Simulation summary

Formula & Symmetry & lab value & Theory & Theoretical bandgap [eV] \\
\hline
AgHfF$_{5}$ & Immm, #71 & - & r2SCAN & 3.31 \\
AmTiO3Cl & C2/m & - & HSE06 & 2.88 \\
K5Np3O12 & P-62m & - & r2SCAN+U & 0.00 \\
Y$_{4}$SnGeN$_{2}$ & P$\bar{6}$m2, #187 & - & r2SCAN & 0.00 \\
NH4AlCl4 & I41/a & - & HSE06 & 6.72 \\
Ni4Fe4PdS8 & F-43m & - & r2SCAN & 0.00 \\
Ag3Sb & Pmm2 & Ag3Sb (phase not stated): band gap 0 eV (metallic, no gap) & HSE06 & 0.00 \\
BaBiCoO$_{4}$ & P$\bar{1}$, #2 & - & HSE06 & 3.62 \\